Calculated properties

formula  case  method  remark  segregation energy from a substitutional site in bulk HfO2 (negative if bound) [eV]
Si-substituted Hf site at the ($\bar{1}$11) twin boundary of monoclinic-phase HfO$_2$  substituting for Hf 4.0 Å from the boundary plane, charge state 0, 1 solute per 1.32 nm²  r2SCAN meta-GGA  not checked against measurements  -0.27